harmonic transition-state theory on optB88-vdW//rev-vdW-DF2 predicts that H abstraction from HCOOH* forming HCOO* and H* on Ru(10-15) functionalized with 1.8 acac per nm² (1.69 nm² cell, acac: acetylacetonate) (remark: the same calculation in rev-vdW-DF2 missed its lab check on clean surfaces' barriers; the barrier may be far too high, as the path may not begin at the reactant's lowest pose) has a log10 of the forward rate constant in s⁻¹ (200 °C) of 11.1, a log10 of the forward rate constant in s⁻¹ (300 °C) of 11.6, a log10 of the forward rate constant in s⁻¹ (400 °C) of 12.0 and a log10 of the backward rate constant in s⁻¹ (300 °C, per site at unit coverages) of -0.1.